| Crystal | Space group | System | Theory | Remark | Result |
|---|---|---|---|---|---|
| Ta | Im3̄m, no. 229 | free-standing [100] NW (diameter 1.06 nm), 16 atoms per unit cell | RPBE on rescaled r2SCAN geometries | not checked against measurements; run without spin, though it may be magnetic | excess energy over the bulk crystal (0 K) 1.004 eV/atom; excess energy per nominal surface area (0 K) 2.30 J/m² |
| Os | P6₃/mmc, no. 194 | freestanding 3.09 nm (101̄0) film, atomic layers: 26, termination: Os (both surfaces), as-cut outer layer spacing: 0.79 Å | RPBE on rescaled r2SCAN geometries | not checked against measurements | excess energy over the bulk crystal (0 K) 0.184 eV/atom; excess energy per nominal surface area (0 K) 3.19 J/m² |
| NiSi₂ | Fm3̄m, no. 225 | freestanding 0.72 nm (100) film, 5 atomic layers, symmetric Si termination | DFT (r2SCAN) | not checked against measurements | excess energy over the bulk crystal (0 K, surplus atoms referred to diamond Si) 0.385 eV/atom; excess energy per nominal surface area (0 K, surplus atoms referred to diamond Si) 1.70 J/m² |
| Ag | Fm3̄m, no. 225 | freestanding 0.62 nm (100) film, number of atomic layers N = 3 | DFT (r2SCAN) | not checked against measurements | excess energy over the bulk crystal (0 K) 0.357 eV/atom; excess energy per nominal surface area (0 K) 1.02 J/m² |
| W | Im3̄m, no. 229 | freestanding 0.67 nm (110) film, number of atomic layers N = 3 | DFT (r2SCAN) | not checked against measurements | excess energy over the bulk crystal (0 K) 1.069 eV/atom; excess energy per nominal surface area (0 K) 3.61 J/m² |
| Co | Fm3̄m, no. 225 | free-standing [100] NW (diameter 0.59 nm), 9 atoms per unit cell | r2SCAN on rescaled PBEsol geometries | not checked against measurements | excess energy over the bulk crystal (0 K) 1.284 eV/atom; excess energy per nominal surface area (0 K) 2.82 J/m² |
| WSi₂ | I4/mmm, no. 139 | freestanding 1.19 nm (101) film, 12-atomic-layer slab, Si-terminated on both sides, unrelaxed spacing of 0.99 Å to the subsurface W layer | PBEsol on rescaled r2SCAN geometries | not checked against measurements | excess energy over the bulk crystal (0 K) 0.344 eV/atom; excess energy per nominal surface area (0 K) 2.44 J/m² |
| Ru | P6₃/mmc, no. 194 | freestanding 2.99 nm (0001) film, number of atomic layers N = 14 | DFT (r2SCAN) | not checked against measurements | excess energy over the bulk crystal (0 K) 0.161 eV/atom; excess energy per nominal surface area (0 K) 2.84 J/m² |
| RuSi | Pm3̄m, no. 221 | freestanding 0.76 nm (111) film, 9 atomic layers, symmetric Si termination | DFT (r2SCAN) | not checked against measurements | excess energy over the bulk crystal (0 K, surplus atoms referred to diamond Si) 0.333 eV/atom; excess energy per nominal surface area (0 K, surplus atoms referred to diamond Si) 1.63 J/m² |
| NbAs | I4₁md, no. 109 | free-standing [110] NW (diameter 0.96 nm), 20-atom Nb₁₀As₁₀ repeat unit | PBEsol on rescaled r2SCAN geometries | not checked against measurements; partly reconstructed from the ideal cut | excess energy over the bulk crystal (0 K) 0.898 eV/atom; excess energy per nominal surface area (0 K) 1.98 J/m² |
| Cu | Fm-3m | free-standing 0.25 nm thick (110) film, 2 atomic layers | PBEsol on rescaled r2SCAN geometries | not checked against measurements | excess energy over the bulk crystal (0 K) 0.984 eV/atom; excess energy per nominal surface area (0 K) 1.76 J/m² |
| TiSi₂ | Cmcm, no. 63 | freestanding 0.9 nm (010) film, 6-atomic-layer slab, Si-terminated on both sides, unrelaxed spacing of 1.99 Å to the subsurface Ti layer | PBEsol on rescaled r2SCAN geometries | not checked against measurements | excess energy over the bulk crystal (0 K, surplus atoms referred to diamond Si) 0.349 eV/atom; excess energy per nominal surface area (0 K, surplus atoms referred to diamond Si) 1.80 J/m² |
| MoSi2 | I4/mmm | free-standing 0.44 nm diameter [001] nanowire, 9 atoms per repeat, as Mo3Si6 | DFT (r2SCAN) | not checked against measurements; partly reconstructed from the ideal cut; magnetic here, unlike the bulk, perhaps spuriously | excess energy over the bulk crystal (0 K) 1.701 eV/atom; excess energy per nominal surface area (0 K) 2.26 J/m² |
| Nb | Im3̄m, no. 229 | freestanding 2.97 nm (111) film, number of atomic layers N = 31 | DFT (r2SCAN) | not checked against measurements | excess energy over the bulk crystal (0 K) 0.191 eV/atom; excess energy per nominal surface area (0 K) 2.48 J/m² |
| CuAl2 | I4/mcm | free-standing 1.98 nm thick (110) film, 19 atomic layers, both faces Al-terminated and cut 0.77 Å above the next Cu layer | DFT (r2SCAN) | not checked against measurements | excess energy over the bulk crystal (0 K, surplus atoms referred to Cu metal) 0.094 eV/atom; excess energy per nominal surface area (0 K, surplus atoms referred to Cu metal) 1.04 J/m² |
| Ir | Fm-3m | free-standing 0.27 nm thick (110) film, 2 atomic layers | RPBE on rescaled r2SCAN geometries | not checked against measurements | excess energy over the bulk crystal (0 K) 1.141 eV/atom; excess energy per nominal surface area (0 K) 1.71 J/m² |